Calculated properties

orthorhombic AgLaBaSe₂S (#63) | r2SCAN+rVV10 | rms displacement of La along the a axis at 298 K: 0.080 Å | root-mean-square displacement of lanthanum atoms along b at 298 K: 0.102 Å | root-mean-square displacement of lanthanum along the c axis at 298 K: 0.083 Å | rms displacement of Se along the a axis at 298 K: 0.097 Å | root-mean-square displacement of selenium atoms along b at 298 K: 0.098 Å | root-mean-square displacement of selenium along the c axis at 298 K: 0.105 Å
orthorhombic Y₂B₃C₂ (#65) | DFT (r2SCAN) | rms displacement of C along the a axis at 298 K: 0.076 Å | root-mean-square displacement of carbon atoms along b at 298 K: 0.058 Å | root-mean-square displacement of carbon along the c axis at 298 K: 0.077 Å
NiAu2F8 (P21/c) | r2SCAN+U | rms displacement of F along the a axis at 298 K: 0.122 Å | root-mean-square displacement of fluorine atoms along b at 298 K: 0.153 Å | root-mean-square displacement of fluorine along the c axis at 298 K: 0.120 Å
monoclinic TmSO₅H (#14) | DFT (r2SCAN) | rms displacement of S along the a axis at 298 K: 0.067 Å | root-mean-square displacement of sulfur atoms along b at 298 K: 0.069 Å | root-mean-square displacement of sulfur along the c axis at 298 K: 0.071 Å | rms displacement of O along the a axis at 298 K: 0.094 Å | root-mean-square displacement of oxygen atoms along b at 298 K: 0.097 Å | root-mean-square displacement of oxygen along the c axis at 298 K: 0.095 Å
orthorhombic ZnHoCsTe₃ (#63) | r2SCAN+rVV10 | rms displacement of Zn along the a axis at 298 K: 0.129 Å | root-mean-square displacement of zinc atoms along b at 298 K: 0.146 Å | root-mean-square displacement of zinc along the c axis at 298 K: 0.117 Å | rms displacement of Te along the a axis at 298 K: 0.110 Å | root-mean-square displacement of tellurium atoms along b at 298 K: 0.121 Å | root-mean-square displacement of tellurium along the c axis at 298 K: 0.111 Å
tetragonal CrH₂ (#139) | DFT (r2SCAN) | root-mean-square displacement of chromium along the c axis at 298 K: 0.074 Å | r.m.s. amplitude of thermal vibration of Cr transverse to the c-axis at T = 298 K: 0.076 Å | root-mean-square displacement of hydrogen along the c axis at 298 K: 0.139 Å | r.m.s. amplitude of thermal vibration of H transverse to the c-axis at T = 298 K: 0.138 Å
orthorhombic Bi₂Sr₂O₇ (#74) | DFT (r2SCAN) | rms displacement of Sr along the a axis at 298 K: 0.081 Å | root-mean-square displacement of strontium atoms along b at 298 K: 0.104 Å | root-mean-square displacement of strontium along the c axis at 298 K: 0.107 Å | rms displacement of Bi along the a axis at 298 K: 0.059 Å | root-mean-square displacement of bismuth atoms along b at 298 K: 0.060 Å | root-mean-square displacement of bismuth along the c axis at 298 K: 0.061 Å
Na2LiIrO4 (P2/m) | DFT (r2SCAN) | rms displacement of Na along the a axis at 298 K: 0.099 Å | root-mean-square displacement of sodium atoms along b at 298 K: 0.095 Å | root-mean-square displacement of sodium along the c axis at 298 K: 0.094 Å | rms displacement of Li along the a axis at 298 K: 0.107 Å | root-mean-square displacement of lithium atoms along b at 298 K: 0.137 Å | root-mean-square displacement of lithium along the c axis at 298 K: 0.112 Å
NiGaO3 (P-1) | r2SCAN+U | rms displacement of Ni along the a axis at 298 K: 0.053 Å | root-mean-square displacement of nickel atoms along b at 298 K: 0.053 Å | root-mean-square displacement of nickel along the c axis at 298 K: 0.053 Å | rms displacement of Ga along the a axis at 298 K: 0.060 Å | root-mean-square displacement of gallium atoms along b at 298 K: 0.059 Å | root-mean-square displacement of gallium along the c axis at 298 K: 0.063 Å
orthorhombic NbSrO₃ (#62) | DFT (r2SCAN) | rms displacement of Sr along the a axis at 298 K: 0.096 Å | root-mean-square displacement of strontium atoms along b at 298 K: 0.089 Å | root-mean-square displacement of strontium along the c axis at 298 K: 0.093 Å | rms displacement of Nb along the a axis at 298 K: 0.052 Å | root-mean-square displacement of niobium atoms along b at 298 K: 0.052 Å | root-mean-square displacement of niobium along the c axis at 298 K: 0.052 Å
orthorhombic Zn₁₁Y₃ (#71) | DFT (r2SCAN) | rms displacement of Y along the a axis at 298 K: 0.087 Å | root-mean-square displacement of yttrium atoms along b at 298 K: 0.095 Å | root-mean-square displacement of yttrium along the c axis at 298 K: 0.081 Å | rms displacement of Zn along the a axis at 298 K: 0.095 Å | root-mean-square displacement of zinc atoms along b at 298 K: 0.100 Å | root-mean-square displacement of zinc along the c axis at 298 K: 0.107 Å
Fe2CuGe2 (Pmma) | DFT (r2SCAN) | rms displacement of Fe along the a axis at 298 K: 0.070 Å | root-mean-square displacement of iron atoms along b at 298 K: 0.075 Å | root-mean-square displacement of iron along the c axis at 298 K: 0.066 Å | rms displacement of Cu along the a axis at 298 K: 0.077 Å | root-mean-square displacement of copper atoms along b at 298 K: 0.078 Å | root-mean-square displacement of copper along the c axis at 298 K: 0.125 Å
ThCr2Si2-type Co₂LaSi₂ | DFT (r2SCAN) | root-mean-square displacement of lanthanum along the c axis at 298 K: 0.076 Å | r.m.s. amplitude of thermal vibration of La transverse to the c-axis at T = 298 K: 0.070 Å | root-mean-square displacement of cobalt along the c axis at 298 K: 0.076 Å | r.m.s. amplitude of thermal vibration of Co transverse to the c-axis at T = 298 K: 0.068 Å | root-mean-square displacement of silicon along the c axis at 298 K: 0.093 Å | r.m.s. amplitude of thermal vibration of Si transverse to the c-axis at T = 298 K: 0.068 Å
K3NaMo2O8 (C2/c) | DFT (r2SCAN) | rms displacement of K along the a axis at 298 K: 0.177 Å | root-mean-square displacement of potassium atoms along b at 298 K: 0.156 Å | root-mean-square displacement of potassium along the c axis at 298 K: 0.136 Å | rms displacement of Na along the a axis at 298 K: 0.121 Å | root-mean-square displacement of sodium atoms along b at 298 K: 0.126 Å | root-mean-square displacement of sodium along the c axis at 298 K: 0.129 Å
Lu2GeO5 (C2/c) | DFT (r2SCAN) | rms displacement of Lu along the a axis at 298 K: 0.068 Å | root-mean-square displacement of lutetium atoms along b at 298 K: 0.073 Å | root-mean-square displacement of lutetium along the c axis at 298 K: 0.068 Å | rms displacement of Ge along the a axis at 298 K: 0.063 Å | root-mean-square displacement of germanium atoms along b at 298 K: 0.065 Å | root-mean-square displacement of germanium along the c axis at 298 K: 0.073 Å
monoclinic Mn₃AgO₈ (#12) | r2SCAN+U | rms displacement of O along the a axis at 298 K: 0.102 Å | root-mean-square displacement of oxygen atoms along b at 298 K: 0.113 Å | root-mean-square displacement of oxygen along the c axis at 298 K: 0.100 Å
monazite-type YPO₄ | DFT (r2SCAN) | rms displacement of O along the a axis at 298 K: 0.083 Å | root-mean-square displacement of oxygen atoms along b at 298 K: 0.087 Å | root-mean-square displacement of oxygen along the c axis at 298 K: 0.085 Å
α-BeH₂ (#72) | DFT (r2SCAN) | rms displacement of Be along the a axis at 298 K: 0.114 Å | root-mean-square displacement of beryllium atoms along b at 298 K: 0.106 Å | root-mean-square displacement of beryllium along the c axis at 298 K: 0.106 Å | rms displacement of H along the a axis at 298 K: 0.155 Å | root-mean-square displacement of hydrogen atoms along b at 298 K: 0.175 Å | root-mean-square displacement of hydrogen along the c axis at 298 K: 0.180 Å
tetragonal ScLaGe (#139) | DFT (r2SCAN) | root-mean-square displacement of lanthanum along the c axis at 298 K: 0.082 Å | r.m.s. amplitude of thermal vibration of La transverse to the c-axis at T = 298 K: 0.087 Å | root-mean-square displacement of scandium along the c axis at 298 K: 0.106 Å | r.m.s. amplitude of thermal vibration of Sc transverse to the c-axis at T = 298 K: 0.094 Å | root-mean-square displacement of germanium along the c axis at 298 K: 0.088 Å | r.m.s. amplitude of thermal vibration of Ge transverse to the c-axis at T = 298 K: 0.087 Å
monoclinic MoSrF₅ (#15) | r2SCAN+U | rms displacement of F along the a axis at 298 K: 0.161 Å | root-mean-square displacement of fluorine atoms along b at 298 K: 0.163 Å | root-mean-square displacement of fluorine along the c axis at 298 K: 0.166 Å
soddyite (U₂SiO₈·2H₂O) | DFT (r2SCAN) | rms displacement of Si along the a axis at 298 K: 0.089 Å | root-mean-square displacement of silicon atoms along b at 298 K: 0.069 Å | root-mean-square displacement of silicon along the c axis at 298 K: 0.071 Å | rms displacement of O along the a axis at 298 K: 0.125 Å | root-mean-square displacement of oxygen atoms along b at 298 K: 0.130 Å | root-mean-square displacement of oxygen along the c axis at 298 K: 0.112 Å
monoclinic ScYLa₂O₆ (#14) | DFT (r2SCAN) | rms displacement of La along the a axis at 298 K: 0.076 Å | root-mean-square displacement of lanthanum atoms along b at 298 K: 0.073 Å | root-mean-square displacement of lanthanum along the c axis at 298 K: 0.079 Å | rms displacement of Y along the a axis at 298 K: 0.065 Å | root-mean-square displacement of yttrium atoms along b at 298 K: 0.064 Å | root-mean-square displacement of yttrium along the c axis at 298 K: 0.067 Å
rhombohedral NiPbF₆ (#148) | r2SCAN+U | root-mean-square displacement of lead along the c axis at 298 K: 0.084 Å | r.m.s. amplitude of thermal vibration of Pb transverse to the c-axis at T = 298 K: 0.091 Å | root-mean-square displacement of nickel along the c axis at 298 K: 0.086 Å | r.m.s. amplitude of thermal vibration of Ni transverse to the c-axis at T = 298 K: 0.094 Å | root-mean-square displacement of fluorine along the c axis at 298 K: 0.127 Å | r.m.s. amplitude of thermal vibration of F transverse to the c-axis at T = 298 K: 0.120 Å
rhombohedral Mg₃SeO₆ (#148) | DFT (r2SCAN) | root-mean-square displacement of magnesium along the c axis at 298 K: 0.071 Å | r.m.s. amplitude of thermal vibration of Mg transverse to the c-axis at T = 298 K: 0.069 Å | root-mean-square displacement of selenium along the c axis at 298 K: 0.052 Å | r.m.s. amplitude of thermal vibration of Se transverse to the c-axis at T = 298 K: 0.050 Å | root-mean-square displacement of oxygen along the c axis at 298 K: 0.070 Å | r.m.s. amplitude of thermal vibration of O transverse to the c-axis at T = 298 K: 0.069 Å
CaMgPt (Pnma) | DFT (r2SCAN) | rms displacement of Ca along the a axis at 298 K: 0.098 Å | root-mean-square displacement of calcium atoms along b at 298 K: 0.101 Å | root-mean-square displacement of calcium along the c axis at 298 K: 0.098 Å | rms displacement of Mg along the a axis at 298 K: 0.099 Å | root-mean-square displacement of magnesium atoms along b at 298 K: 0.099 Å | root-mean-square displacement of magnesium along the c axis at 298 K: 0.098 Å
orthorhombic Er₂SiO₄Se (#57) | DFT (r2SCAN) | rms displacement of O along the a axis at 298 K: 0.072 Å | root-mean-square displacement of oxygen atoms along b at 298 K: 0.074 Å | root-mean-square displacement of oxygen along the c axis at 298 K: 0.076 Å | rms displacement of Se along the a axis at 298 K: 0.082 Å | root-mean-square displacement of selenium atoms along b at 298 K: 0.089 Å | root-mean-square displacement of selenium along the c axis at 298 K: 0.079 Å
tetragonal Pt₂CoCr (#123) | DFT (r2SCAN) | root-mean-square displacement of chromium along the c axis at 298 K: 0.060 Å | r.m.s. amplitude of thermal vibration of Cr transverse to the c-axis at T = 298 K: 0.070 Å | root-mean-square displacement of cobalt along the c axis at 298 K: 0.064 Å | r.m.s. amplitude of thermal vibration of Co transverse to the c-axis at T = 298 K: 0.070 Å | root-mean-square displacement of platinum along the c axis at 298 K: 0.067 Å | r.m.s. amplitude of thermal vibration of Pt transverse to the c-axis at T = 298 K: 0.057 Å
monoclinic PtLa₂CaO₆ (#14) | DFT (r2SCAN) | rms displacement of Pt along the a axis at 298 K: 0.056 Å | root-mean-square displacement of platinum atoms along b at 298 K: 0.054 Å | root-mean-square displacement of platinum along the c axis at 298 K: 0.056 Å | rms displacement of O along the a axis at 298 K: 0.090 Å | root-mean-square displacement of oxygen atoms along b at 298 K: 0.089 Å | root-mean-square displacement of oxygen along the c axis at 298 K: 0.092 Å
trigonal Cu₂Mg₂Sr₃As₄ (#164) | DFT (r2SCAN) | root-mean-square displacement of arsenic along the c axis at 298 K: 0.093 Å | r.m.s. amplitude of thermal vibration of As transverse to the c-axis at T = 298 K: 0.082 Å
tetragonal CrLaSrO₄ (#107) | r2SCAN+U | root-mean-square displacement of oxygen along the c axis at 298 K: 0.083 Å | r.m.s. amplitude of thermal vibration of O transverse to the c-axis at T = 298 K: 0.090 Å
MgCdZn2Se4 (I-42m) | r2SCAN+rVV10 | root-mean-square displacement of selenium along the c axis at 298 K: 0.106 Å | r.m.s. amplitude of thermal vibration of Se transverse to the c-axis at T = 298 K: 0.108 Å
triclinic CuC₂O₂N₂H₁₀Cl₂ (#2) | r2SCAN+rVV10 | rms displacement of N along the a axis at 298 K: 0.141 Å | root-mean-square displacement of nitrogen atoms along b at 298 K: 0.136 Å | root-mean-square displacement of nitrogen along the c axis at 298 K: 0.132 Å | rms displacement of H along the a axis at 298 K: 0.241 Å | root-mean-square displacement of hydrogen atoms along b at 298 K: 0.234 Å | root-mean-square displacement of hydrogen along the c axis at 298 K: 0.195 Å